First-principles data

GePbC2 (P3m1) by rev-vdW-DF2 → volume 15.5 Å³/atom
Nb₅Se₂ (I4/mmm) by rVV10 → density of states within about 0.2 eV of the Fermi level 0.806 states/eV per atom, shear modulus (Hill average) 26.09 GPa, Young's modulus (Hill average) 70.66 GPa, elastic constant C11 219.7 GPa, elastic constant C12 97.13 GPa, elastic constant C13 32.96 GPa
Ga₂AlSb₂P (Imm2) by r2SCAN → energy of formation -0.33 eV/atom
Sc2InGa2N5 (R3m) by PBEsol → computed smallest direct gap 1.257 eV
La8AsP3Sb4 (I4/mmm), on the lattice of Y8AsP3Sb4 by WC → density of states within about 0.4 eV of the Fermi level 0.202 states/eV per atom
Ag₂MnSeO₆ (R3) by SevenNet-0+D3(BJ) (machine-learned potential) → lowest optical phonon at the zone centre (negative if imaginary) 86.27 cm⁻¹
SrBiFeZrO₆ (R3) by HSE06 (remark: not the ground state) → density 6.745 g/cm³, mean distance to the nearest neighbour 2.087 Å, lattice constant a 5.685 Å, lattice constant c 14.24 Å, mean distance from the Zr site to its 6 nearest neighbours 2.103 Å
NbV₂P (Cmcm), -3% (001) biaxial strain by r2SCAN → longest distance from V to its first shell of neighbours 3.016 Å, strain normal to the (001) plane 2.546 %